AlCuGa2 in P21/m | r2SCAN meta-GGA | dNN(Cu–Al) 2.46 Å | dNN(Ga–Ga) 2.49 Å
RbLiTl2Te2 in Pmc21 | r²SCAN+rVV10 | dNN(Li–Te) 2.71 Å | dNN(Tl–Te) 3.26 Å | dNN(Rb–Te) 3.57 Å
AgAu2Zn in Imm2 | r2SCAN meta-GGA | dNN(Au–Zn) 2.75 Å | dNN(Ag–Zn) 2.80 Å
Ba2CuGa6Ir in R-3m | r2SCAN meta-GGA | dNN(Ir–Ga) 2.47 Å | dNN(Cu–Ga) 2.52 Å | dNN(Ba–Ga) 3.52 Å
GaRh2Y5 in I4/mcm | r2SCAN meta-GGA | dNN(Y–Rh) 2.87 Å | dNN(Y–Ga) 3.22 Å
Cl8Hg2Os in C2/m | r²SCAN+rVV10 | dNN(Os–Cl) 2.28 Å | dNN(Hg–Cl) 2.39 Å
Hf3In in Pm-3m | r2SCAN meta-GGA | dNN(Hf–Hf) 3.12 Å | dNN(Hf–In) 3.12 Å
Au7In2SnSb2 in C2/m | r2SCAN meta-GGA | dNN(Au–In) 2.66 Å | dNN(Au–Sb) 2.81 Å | dNN(Au–Sn) 2.81 Å
BiCaLa in I4/mmm | r²SCAN+rVV10 | dNN(Ca–Bi) 3.33 Å | dNN(La–Bi) 3.34 Å
PZr3 in Pnma | r2SCAN meta-GGA | dNN(Zr–P) 2.69 Å
C12H13Cl3O in P21 | r²SCAN+rVV10 | dNN(C–H) 1.08 Å | dNN(C–O) 1.22 Å | dNN(C–C) 1.38 Å | dNN(C–Cl) 1.81 Å
Nb3O9Th in P21/m | r2SCAN meta-GGA | dNN(Nb–O) 1.80 Å | dNN(Th–O) 2.38 Å
AgAlAu in P-6m2 | r2SCAN meta-GGA | dNN(Au–Al) 2.57 Å | dNN(Ag–Ag) 2.93 Å
NaCaAlH6 in F-43m | r2SCAN meta-GGA | dNN(Al–H) 1.72 Å | dNN(Ca–H) 2.53 Å | dNN(Na–H) 2.53 Å
In5RhSc6 in Cmmm | r2SCAN meta-GGA | dNN(Sc–Rh) 2.85 Å | dNN(Sc–In) 2.94 Å
Al2Au2Sr in P4/nmm | r2SCAN meta-GGA | dNN(Au–Al) 2.59 Å | dNN(Sr–Au) 3.43 Å